Computed values

Q: What does DFT-r2SCAN give for orthorhombic LaGaAl2 in Cmcm?
A: The width of the hyperbolic frequency range is 0.00 eV and the ⟨ε2^inter⟩ (800–2500 nm) is 37.

Task: estimate the DFT-r2SCAN result for monoclinic Ca4Al2Sn5 in P2/m.
Answer: width of the hyperbolic frequency range 0.00 eV and ⟨ε2^inter⟩ (800–2500 nm) 27

Task: estimate the DFT-r2SCAN result for LaY2Ir7Cu2 in R-3m.
Answer: width of the hyperbolic frequency range 0.00 eV and ⟨ε2^inter⟩ (800–2500 nm) 59

Task: estimate the DFT-r2SCAN result for hexagonal Pd5AuIn3 in P6_3/mcm.
Answer: width of the hyperbolic frequency range 0.00 eV and ⟨ε2^inter⟩ (800–2500 nm) 36

Task: estimate the DFT-r2SCAN result for ThCr2Si2-type TlCo2S2.
Answer: width of the hyperbolic frequency range 0.31 eV and ⟨ε2^inter⟩ (800–2500 nm) 4.0

Task: estimate the DFT-r2SCAN result for tetragonal Pt7Ga2Sn in I4/mmm.
Answer: width of the hyperbolic frequency range 0.00 eV and ⟨ε2^inter⟩ (800–2500 nm) 50

Task: estimate the DFT-r2SCAN result for tetragonal Y2MgPd in P4/mmm.
Answer: width of the hyperbolic frequency range 0.00 eV and ⟨ε2^inter⟩ (800–2500 nm) 35

Task: estimate the DFT-r2SCAN result for tetragonal Ca2RhPt3Ga4 in P-4m2.
Answer: width of the hyperbolic frequency range 0.00 eV and ⟨ε2^inter⟩ (800–2500 nm) 46

Q: What does DFT-r2SCAN give for LaNi6Ga4 in P-6m2?
A: The width of the hyperbolic frequency range is 0.00 eV and the ⟨ε2^inter⟩ (800–2500 nm) is 42.

Task: estimate the DFT-r2SCAN result for tetragonal IrZnBi in I4/mmm.
Answer: width of the hyperbolic frequency range 0.00 eV and ⟨ε2^inter⟩ (800–2500 nm) 42

Task: estimate the DFT-r2SCAN result for VRh2Cu in P4/mmm.
Answer: width of the hyperbolic frequency range 0.00 eV and ⟨ε2^inter⟩ (800–2500 nm) 56

Q: What does DFT-r2SCAN give for tetragonal Ba2MgPt4Sn3 in P-4m2?
A: The width of the hyperbolic frequency range is 0.00 eV and the ⟨ε2^inter⟩ (800–2500 nm) is 31.

Q: What does DFT-r2SCAN give for orthorhombic Sr2MgIrGa2 in Ibam?
A: The width of the hyperbolic frequency range is 0.00 eV and the ⟨ε2^inter⟩ (800–2500 nm) is 27.

Task: estimate the DFT-r2SCAN result for orthorhombic Au2Zn2Al in Cmc2_1.
Answer: width of the hyperbolic frequency range 0.00 eV and ⟨ε2^inter⟩ (800–2500 nm) 56

Task: estimate the DFT-r2SCAN result for orthorhombic Y2Cu5Ga5 in Pmmm.
Answer: width of the hyperbolic frequency range 0.00 eV and ⟨ε2^inter⟩ (800–2500 nm) 29

Q: What does DFT-r2SCAN give for Y3GeN2 in P63/mmc?
A: The width of the hyperbolic frequency range is 0.00 eV and the ⟨ε2^inter⟩ (800–2500 nm) is 22.